DFT results

Formula & Symmetry & Case & Theory & Remark & Result \\
\hline
MgHfNi4 & F-43m & - & LAK & - & density of states within about 0.2 eV of the Fermi energy 0.685 states/eV per atom \\
MgScIr4 & F-43m & - & r²SCAN & without LO-TO splitting & highest Γ-point phonon frequency 271 1/cm \\
Co2NiCu2 & R-3m & - & GGA-PBEsol & - & E_f 0.06 eV atom⁻¹ \\
NiSi2P3 & Imm2 & +3% uniaxial strain along [001], other dimensions held & GGA-PBEsol & - & density of states within about 0.2 eV of the Fermi energy 0.226 states/eV per atom; E(ε) − E(0) 8.200 meV per atom; applied uniaxial stress (σ > 0 for tension) 5.197 GPa \\
CaCu3O4 & Cmmm & -0.5% uniaxial strain along [010] & r²SCAN & - & maximum first-shell bond length around oxygen 1.931 Å; mean ε_trans 0.132 % \\
Sc3GaAl3N7 & R3m & - & rSCAN & - & electron effective mass 0.48 m_e \\
Lu3AlO & Pm-3m & - & r²SCAN & - & minimum optical phonon frequency ω_min at the Γ point (imaginary modes negative) 94.16 1/cm \\
Ag2In2GaSn3 & C222 & +2% biaxial strain in the (100) plane & GGA-PBEsol & - & average volume per atom 22.7 A^3/atom \\